(0 0 1) YAu3 surface (Pmmn, orthorhombic), film thickness 15.3 Å | PBEsol | calculated bandgap: 0.0 eV